Crystal & Space group & System & Functional & Integrated spin magnetization in the atom's Voronoi volume [electrons] & Local s-channel spin population (PAW-sphere projection) [electrons] & d-orbital spin population in the atom's PAW sphere [electrons] \\
\hline
diamond cubic Si & Fd-3m & N on Si's site next to Zn on Si's site, charge 0, spin 1/2, about Cs symmetry, nucleus: Si with 3 Si at 2.33 to 2.36 Å and 1 Zn at 2.39 Å, 3.87 Å from the atom with the most spin & hybrid DFT (HSE06) & 0.005 & -0.001 & 0.002 \\